Computed values

| formula | space group | case | theory | energy relative to the P-3m1 order with 10% unlike pairs [meV/atom] |
|---|---|---|---|---|
| LuHBrI | P-3m1 | P-3m1 ordered phase, 15% dissimilar pairs | rev-vdW-DF2 | 0.664 |